Calculated properties

When Ni6CoFe (R-3m) is calculated with GGA-PBEsol, the mass density is 9.142 g cm⁻³, the mean nearest-neighbor separation is 2.391 Å, the lattice parameter a is 3.914 Å, the cell length c is 19.17 Å and the mean distance between the iron site and the 8 closest atoms is 2.397 Å.

When a sheet of Ge4SSeTe2 (+2% biaxial strain in its plane) is calculated with DFT-LDA, the electron affinity is 4.10 eV.